{"compound": "rubidium sodium niobium oxide Rb2NaNbO4", "space_group": "I-42m, no. 121", "method": "DFT (r2SCAN)", "remark": "doubtful", "harmonic average of the effective mass of holes over crystal directions [m0]": 2.911}
{"compound": "Cd4SbAsBr2", "space_group": "I-4, no. 82", "method": "DFT (PBEsol)", "harmonic average of the effective mass of holes over crystal directions [m0]": 0.789, "G_H [GPa]": 8.23, "E_VRH [GPa]": 22.73, "c11 [GPa]": 34.68, "c12 [GPa]": 29.25}
{"compound": "lead gallium niobium oxide Pb2GaNbO6", "space_group": "P4/mmm, no. 123", "method": "r²SCAN+rVV10", "harmonic average of the effective mass of holes over crystal directions [m0]": 0.495}
{"compound": "RbMgAsBrCl5", "space_group": "P1, no. 1", "method": "DFT (LDA)", "remark": "doubtful", "harmonic average of the effective mass of holes over crystal directions [m0]": 7.285}
{"compound": "chromium aluminum selenide CrAlSe3", "space_group": "Cmc21, no. 36", "method": "r²SCAN+rVV10", "harmonic average of the effective mass of holes over crystal directions [m0]": 0.716, "max. atomic spin moment m_s [μ_B]": 3.053}
{"compound": "Sn2SSe3", "space_group": "P-1, no. 2", "method": "DFT (r2SCAN)", "remark": "doubtful", "harmonic average of the effective mass of holes over crystal directions [m0]": 1.152}
{"compound": "beryllium mercury cadmium selenide BeHgCdSe3", "space_group": "Imm2, no. 44", "method": "BLYP", "remark": "doubtful: the gap is so narrow that the bands may be inverted", "harmonic average of the effective mass of holes over crystal directions [m0]": 0.092}
{"compound": "francium gold selenide FrAuSe", "space_group": "Cmcm, no. 63", "method": "DFT (PBEsol)", "harmonic average of the effective mass of holes over crystal directions [m0]": 0.251, "G_H [GPa]": 4.43, "E_VRH [GPa]": 12.04, "Poisson's ratio (Hill)": 0.358, "polycrystalline longitudinal elastic wave velocity v_l [km/s]": 1.705}
{"compound": "Cd2Hg2SeTe3", "space_group": "Pmm2, no. 25", "method": "TASK", "harmonic average of the effective mass of holes over crystal directions [m0]": 0.155}
{"compound": "Ag2Zn2TeO6", "space_group": "C2/m, no. 12", "method": "PBEsol+U", "harmonic average of the effective mass of holes over crystal directions [m0]": 1.716}
{"compound": "scandium zinc tin oxide Sc2ZnSnO6", "space_group": "R3, no. 146", "method": "PBEsol+U", "remark": "doubtful", "harmonic average of the effective mass of holes over crystal directions [m0]": 2.192}
{"compound": "magnesium zinc oxide MgZn4O5", "space_group": "I-4, no. 82", "method": "DFT (r2SCAN)", "harmonic average of the effective mass of holes over crystal directions [m0]": 0.713}
{"compound": "yttrium titanium molybdenum oxide Y2TiMoO8", "space_group": "I-4, no. 82", "method": "DFT (r2SCAN)", "remark": "doubtful", "harmonic average of the effective mass of holes over crystal directions [m0]": 2.645}
{"compound": "LaSeF", "space_group": "R-3m", "method": "DFT (PBEsol)", "harmonic average of the effective mass of holes over crystal directions [m0]": 0.701, "G_H [GPa]": 18.50, "E_VRH [GPa]": 50.35, "c11 [GPa]": 100.7, "c12 [GPa]": 41.00}
{"compound": "cesium silver zirconium sulfide Cs2Ag2ZrS4", "space_group": "C222, no. 21", "method": "DFT (PBEsol)", "harmonic average of the effective mass of holes over crystal directions [m0]": 0.883, "G_H [GPa]": 15.58, "E_VRH [GPa]": 39.23, "highest Gamma-point phonon wavenumber of the calculated cell [cm-1]": 369.3, "Poisson's ratio (Hill)": 0.259, "polycrystalline longitudinal elastic wave velocity v_l [km/s]": 3.215}
{"compound": "CaMg7O8", "space_group": "P3m1", "method": "vdW-DF3-opt2", "harmonic average of the effective mass of holes over crystal directions [m0]": 1.259}